Calculated properties

Formula & System & Functional & Remark & Result \\
\hline
bare Si(100) p(2×2) surface with tilted dimers & surface Si atom (bonded to 4 Si, and to Hf of the adsorbate; 1.6 Å below the adsorbate-free surface's top heavy atom) beside reacted HfCl4 (split into Cl2Hf (on Si) and 2 × Cl (on Si)), 0.85 nm⁻² coverage & r2SCAN ΔSCF on r2SCAN+rVV10 geometries & its lab check passed, but had no case like this; other products may be lower & Si 2p3/2 core-electron binding energy (CEBE) from the adsorbate-free substrate's vacuum level on a scale anchored to one measured line 104.25 eV; Si 2p3/2 binding energy shift relative to the substrate peak 0.01 eV; Si 2p3/2 initial-state shift vs. the substrate line 0.02 eV; core-hole screening contribution to the Si 2p3/2 BE shift relative to the substrate signal -0.01 eV \\
amorphous SiO2 after drying, with 1.4 free OH/nm² and exposed, strained Si centers & surface Si atom (bonded to 4 O, and to O of the adsorbate; 1.5 Å below the adsorbate-free surface's top heavy atom) beside intact adsorbed MeOH, 0.69 nm⁻² coverage & HSE06 ΔSCF on r2SCAN+rVV10 geometries & its lab check passed, but had no case like this; one small patch, and a learned potential made the glass; the surface is metastable, as it has a lower form & Si 2p3/2 core-electron binding energy (CEBE) from the adsorbate-free substrate's vacuum level on a scale anchored to one measured line 109.70 eV; Si 2p3/2 binding energy shift relative to the substrate peak 0.84 eV \\
bare, unpassivated NiSi(010) (space group No. 62, Pnma setting, b shortest) & surface Si atom (bonded to 4 Ni and Si, and to Si of the adsorbate; 0.1 Å above the adsorbate-free surface's top heavy atom) beside reacted SiMe2Cl2 (split into C2H6ClSi (on Ni and Si) and Cl (on Si)), 0.89 nm⁻² coverage & r2SCAN ΔSCF on r2SCAN+rVV10 geometries & its lab check passed, but had no case like this; the thin slab distorts; the surface is metastable, as it has a lower form; other products may be lower & Si 2p3/2 binding energy (referenced to the Fermi level, calibrated to one measured line) 99.09 eV; Si 2p3/2 binding energy shift relative to the substrate peak -0.48 eV; Si 2p3/2 initial-state shift vs. the substrate line -0.49 eV; core-hole screening contribution to the Si 2p3/2 BE shift relative to the substrate signal 0.01 eV \\
Si-terminated bare CoSi2(111) surface (outermost trilayer Si-Co-Si) & surface Si atom (bonded to 2 Co and 3 Si, and to F of the adsorbate; level with the adsorbate-free surface's top heavy atom) beside reacted F2 (split into 2 × F (on Si)), 0.91 nm⁻² coverage & r2SCAN ΔSCF on r2SCAN+rVV10 geometries & its lab check passed, but had no case like this; other products may be lower & Si 2p3/2 binding energy (referenced to the Fermi level, calibrated to one measured line) 99.82 eV; Si 2p3/2 binding energy shift relative to the substrate peak 0.43 eV; Si 2p3/2 initial-state shift vs. the substrate line 0.39 eV; core-hole screening contribution to the Si 2p3/2 BE shift relative to the substrate signal 0.04 eV \\
clean (001) face of TiSi2 in the C54 structure & surface Si atom (bonded to 2 Si and 4 Ti, and to Si of the adsorbate; 0.1 Å below the adsorbate-free surface's top heavy atom; one of 2 alike) beside intact adsorbed SiH2Cl2, 0.64 nm⁻² coverage & RPBE ΔSCF on r2SCAN+rVV10 geometries & its lab check passed, but had no case like this; the thin slab distorts; the surface is metastable, as it has a lower form; at best metastable, as a reacted form is lower & Si 2p3/2 binding energy (referenced to the Fermi level, calibrated to one measured line) 99.07 eV; Si 2p3/2 binding energy shift relative to the substrate peak -0.01 eV \\
β-Si3N4(0001) with 6.0 Si-H and 6.0 NH per nm² & surface Si atom (bonded to 4 N; 1.6 Å below the surface's top heavy atom; one of 9 alike) & r2SCAN ΔSCF on r2SCAN+rVV10 geometries & its lab check passed, but had no case like this & silicon 2p3/2 ionisation energy referred to the vacuum level and calibrated against one measured line 105.75 eV \\
hydroxylated m-ZrO2(-111) at a bridging OH coverage of 4.5 nm⁻² & Si atom (in Cl2HSi; bonded to H and 2 Cl, and to 2 O of the surface) of reacted SiHCl3 (split into Cl2HSi (on O and Zr) and Cl (on Zr)), 0.75 nm⁻² coverage & PBEsol ΔSCF on r2SCAN+rVV10 geometries & its lab check passed, but had no case like this; other products may be lower & Si 2p3/2 core-electron binding energy (CEBE) from the adsorbate-free substrate's vacuum level on a scale anchored to one measured line 106.85 eV \\